Simulation summary

Cr6PSb5 (R32)
functional: PBEsol
density of states within about 0.4 eV of the Fermi energy: 0.643 states/eV per atom
spin polarisation in the vicinity of the Fermi level: 17.79 %
largest atomic spin magnetic moment: 2.198 μB